r2SCAN+rVV10 gives KH₃PO₄Cl in No. 143 a formation energy from the elements of -1.7 eV per atom.
DFT (PBE) gives CsVTe₃ in No. 194 a formation energy from the elements of -0.5 eV per atom.
r2SCAN+rVV10 gives AgNiF₄ in No. 14 a formation energy from the elements of -1.8 eV per atom.
r2SCAN meta-GGA gives Ta₂Ni₉Bi in No. 139 a formation energy from the elements of -0.1 eV per atom.
r2SCAN meta-GGA predicts that Ca2Pd6Zn11 in R-3m has a formation energy from the elements of -0.5 eV per atom.
r2SCAN+U+rVV10 predicts that NaVF₃ in No. 62 has a formation energy from the elements of -3.0 eV per atom.
r2SCAN+rVV10 predicts that CsAs4O6Cl in P6/mmm has a formation energy from the elements of -1.5 eV per atom.
DFT (PBE) predicts that NaNbO₃ in No. 62 has a formation energy from the elements of -2.4 eV per atom. In the lab, NaNbO3 (Pbcm) shows a formation enthalpy of -1315.9 kJ/mol (298 K).
r2SCAN+U predicts that Mg2FeRuO6 in R32 has a formation energy from the elements of -2.0 eV per atom.
r2SCAN meta-GGA gives ScPdBe in No. 62 a formation energy from the elements of -0.6 eV per atom.
r2SCAN meta-GGA gives Hf₉Re₄Be in No. 194 a formation energy from the elements of -0.3 eV per atom.
DFT (PBE) predicts that NdCuSi in No. 194 has a formation energy from the elements of -0.6 eV per atom.